{"compound": "alpha-KHF2", "method": "HISS", "computed electronic band gap [eV]": 10.54}
{"compound": "FeBiTe", "space_group": "P2_1/c, #14", "method": "MS0", "remark": "doubtful: the cells may differ in a second way, such as a distortion that only some of them made, so their differences needn't come from the stated change", "computed electronic band gap [eV]": 0.42}
{"compound": "Ga3B2P3Sb2", "space_group": "R3m", "system": "+1% biaxial strain in the (0001) plane", "method": "HSE06 hybrid DFT", "computed electronic band gap [eV]": 0.00}
{"compound": "Sn4PN7", "space_group": "R3, #146", "method": "optB88-vdW", "computed electronic band gap [eV]": 0.57}
{"compound": "LiGaSTe", "space_group": "Cc", "method": "r²SCAN0", "computed electronic band gap [eV]": 3.99}
{"compound": "MgHg2Zn3Te6", "space_group": "P3m1, #156", "system": "-2.4% [0001] uniaxial strain", "method": "BLYP+U", "remark": "doubtful: the gap is so narrow that the bands may be crossed or inverted", "computed electronic band gap [eV]": 0.09}
{"compound": "SrSe", "space_group": "R3m, #160", "method": "rSCAN", "computed electronic band gap [eV]": 2.69, "experiment": "SrSe (NaCl type, Fm-3m): optical gap 3.73 eV (300 K, absorption edge)"}
{"compound": "tetragonal PbTiO3", "space_group": "P4mm, #99", "method": "DD-PBE0", "computed electronic band gap [eV]": 2.86}
{"compound": "B2 NiAl", "space_group": "Pm-3m, #221", "system": "-1% [110] uniaxial strain", "method": "HSE06 hybrid DFT", "computed electronic band gap [eV]": 0.00, "experiment": "unstrained NiAl (CsCl structure, Pm-3m): band gap 0 eV (metallic, no gap)"}
{"compound": "Zn2Si2P2SbAs", "space_group": "C2, #5", "method": "DD-RSH-CAM", "computed electronic band gap [eV]": 1.48}
{"compound": "YRuCu", "space_group": "Imma, #74", "system": "+1% (001) biaxial strain", "method": "HSE06 hybrid DFT", "computed electronic band gap [eV]": 0.00}
{"compound": "MgAg2SiSe4", "space_group": "I-42m, #121", "system": "-3% [001] uniaxial strain", "method": "N12-SX", "computed electronic band gap [eV]": 1.90}
{"compound": "FeZn5", "space_group": "R32, #155", "method": "PBEsol+SOC", "remark": "not the ground state", "computed electronic band gap [eV]": 0.00}
{"compound": "KNaTl2Si2", "space_group": "P4mm, #99", "method": "HSE06 hybrid DFT", "computed electronic band gap [eV]": 0.00}
{"compound": "MoIr2Al", "space_group": "P4/mmm", "system": "on the lattice of MoNi2Al", "method": "DFT-LDA", "computed electronic band gap [eV]": 0.00}
{"compound": "NaAlPH", "space_group": "P6_3mc, #186", "method": "HSE06 hybrid DFT", "computed electronic band gap [eV]": 3.17}